Simulation summary

| Formula | Symmetry | System | lab value | Functional | Remark | Result |
|---|---|---|---|---|---|---|
| PdCu4Ag | F-43m | - | - | MACE-MPA-0 (machine-learned potential) | - | bulk elastic modulus 118 GPa |
| orthorhombic Tl3Na6SbAs2O12 | No. 23 | - | - | GGA-PBEsol | - | V/N 16 Å³ per atom |
| trigonal HfCuF6 | No. 147 | - | - | GGA-PBEsol | - | maximum atom-resolved spin moment 0.881 μB; configurational energy (R-3 ordering taken as zero) 124.9 meV per atom |
| In2Ga2Te3S3 | Cm | - | - | evGW@r2SCAN | - | calculated minimum vertical band gap 1.316 eV |
| antiperovskite Na3SeH | - | - | - | RPA@r2SCAN | - | heat of formation -0.9 eV per atom |
| Au2Nb2SeS5 | Cm | - | - | SevenNet-0 (machine-learned potential) | - | softest optical mode frequency at q = 0 (negative if unstable) -37.88 cm⁻¹ |
| rhombohedral Ga4Al2PSb5 | No. 146 | - | - | GGA-PBEsol | - | V/N 27 Å³ per atom |
| fluorite-type magnesium fluoride | No. 225 | - | MgF2 (P42/mnm): shear modulus = 54.7 GPa, Young's modulus = 110 GPa, Poisson's ratio = 0.269 | PET-OMAD-S (machine-learned potential) | - | G_VRH 35.96 GPa; polycrystalline Young's modulus (Hill) 97.45 GPa; single-crystal elastic constant C11 274.9 GPa; single-crystal elastic constant C12 30.40 GPa; single-crystal elastic constant C44 10.58 GPa; Poisson's ratio from the Hill-averaged bulk and shear moduli 0.355 |
| trigonal TaVSSe3 | No. 156 | - | - | optB88-vdW | - | magnetic moment 0.1 Bohr magnetons per atom |
| hexagonal Zr2AlO | No. 194 | in the Ti2AlO lattice | - | r²SCAN | - | DOS near E_F (about ±0.2 eV) 0.457 states/eV per atom; G_VRH 126.5 GPa; polycrystalline Young's modulus (Hill) 336.6 GPa; single-crystal elastic constant C11 433.7 GPa; single-crystal elastic constant C12 228.3 GPa; single-crystal elastic constant C13 303.1 GPa |
| triclinic C12H12Cl4CuN2 | No. 2 | - | - | rev-vdW-DF2 | - | magnetic moment 0.0 Bohr magnetons per atom |
| monoclinic V2Ti3Si4 | No. 14 | - | - | GGA-PBEsol | - | heat of formation -0.6 eV per atom |
| monoclinic K2AuCuSe2 | No. 12 | +0.75% biaxial strain parallel to (010) | - | GGA-PBEsol | - | strain energy per atom 0.518 meV per atom; mean in-plane stress (negative in compression) 0.412 GPa |
| monoclinic ScLaSe3 | No. 11 | - | - | HSE | - | calculated minimum vertical band gap 1.672 eV; reciprocal of the direction-averaged inverse hole effective mass 0.401 mₑ; G_VRH 22.27 GPa; polycrystalline Young's modulus (Hill) 57.88 GPa; Poisson's ratio from the Hill-averaged bulk and shear moduli 0.300; v_L (polycrystal) 3.903 km/s |
| tetragonal Nb5MoCo4 | No. 123 | in the Nb5MoRu4 lattice | - | GGA-PBEsol | doubtful: the cell isn't fully relaxed | DOS near E_F (about ±0.2 eV) 1.188 states/eV per atom; degree of spin polarisation around E_F -12.47 %; maximum atom-resolved spin moment 1.554 μB |
| trigonal Mn2Rh3Ge | No. 164 | - | - | SevenNet-0 (machine-learned potential) | - | heat of formation -0.4 eV per atom |